Hf1 Nb4 Ta3 (P4/mmm, tetragonal) by PBEsol → lattice parameter a 4.662 Å, lattice constant c 6.623 Å, ρ 12.61 g/cm3, mean nearest-neighbor separation 2.845 Å
Cu2In (C2/c), +1.2% biaxial strain in the (010) plane by r2SCAN → lattice parameter a 8.201 Å, b 4.759 Å, lattice constant c 5.517 Å, ρ 8.957 g/cm3, mean nearest-neighbor separation 2.651 Å, minimum first-shell distance around In 2.670 Å